W4AlSe8 [F-43m] was studied in DFT (PBEsol), where its density of states within about 0.4 eV of the Fermi level equals 0.557 states/eV per atom.
FeLaP$_{2}$Ru [No. 119] was studied in HISS, where its density of states within about 0.2 eV of the Fermi level equals 0.408 states/eV per atom.
A neutral S interstitial in SrSnS3 [Cmcm] (30-atom cell) was studied in r2SCAN meta-GGA, where its largest shift of a host atom equals 0.466 Å.
Within vdW-DF-cx, MnNi$_{5}$Pt$_{4}$ [No. 83] (remark: doubtful: it includes the strain energy of another functional's geometry) is found to have an energy of formation of -0.11 eV per atom.
Within DFT (PBEsol), the (010) surface of RbKAu2 [Amm2] (4.7 Å film) is found to have an ionization potential of 1.78 eV.
Within DFT (PBEsol), a (11$\bar{2}$0)-oriented surface of wurtzite cuprous hydride (4.2 Å film) is found to have a surface energy of 0.72 J/m².
Within DFT (PBEsol), Ge substituting for O (next to 1 Zr) in Ruddlesden-Popper Ba2ZrO4 [I4/mmm] (1 in 20) is found to have a substitution energy of 7.98 eV.
Within DFT (PBEsol), a N dopant on an O site (site 1 of 3) in Al$_{4}$CaO$_{8}$Sr [No. 44] (1 in 24) is found to have a substitution energy of 5.50 eV.